DFT results

formula	space group	system	theory	mean outward shift of the defect site's first shell of neighbours [Å]	largest shift of a host atom [Å]
cubic rubidium molybdenum sulfide Rb4MoS4	P-43m	V_Rb⁰ center, 36-site supercell	DFT-PBEsol	-0.069	0.531